Calculated properties

With r2SCAN+U, we obtain for strontium metavanadate (SrV2O6) (Pnma) a magnetization M of 0.0 μB per atom.

Calculations on C2 Cs2 Pt1 (P-3m1) with r2SCAN meta-GGA yield a magnetization M of 0.0 μB per atom.

With r2SCAN meta-GGA, we obtain for strontium oxyorthosilicate (Sr3SiO5) (P4/ncc) a magnetization M of 0.0 μB per atom.

With r2SCAN+U, we obtain for TiVO4 (Cmmm) a magnetization M of 0.0 μB per atom.

With r2SCAN+U, we obtain for Sr2FeUO6 (P21/c) a magnetization M of 0.6 μB per atom.

With rev-vdW-DF2, we obtain for Hg3BeS4 (I-42m) a magnetization M of 0.0 μB per atom.

With r2SCAN meta-GGA, we obtain for L12 FePt3 a magnetization M of 0.0 μB per atom. In the lab, FePt3 (disordered fcc, Fm-3m) shows a saturation moment per atom of 1 μB (disordered by cold working, low temperature).

With r2SCAN+U+rVV10, we obtain for Cu2 Nd4 O7 (C2/m) (remark: 4f moments left out) a magnetization M of 0.0 μB per atom.